[r2SCAN meta-GGA] trigonal Mo2C (dimolybdenum carbide) (P-31m, #162), Ag_Mo defect, substituted fraction x = 1/18: lattice constant a = 5.220 Å, lattice constant c = 4.786 Å, mean distance from the doped site to its 3 nearest neighbours = 2.264 Å, change in volume per atom = 0.910 %
[DFT-LDA] rhombohedral Ge2Si5C5Sn2 (R3m, #160), Cu_i× defect, 42 atoms per supercell, pure elements as reference (remark: doubtful: it includes the strain energy of another functional's geometry): formation energy = 1.4 eV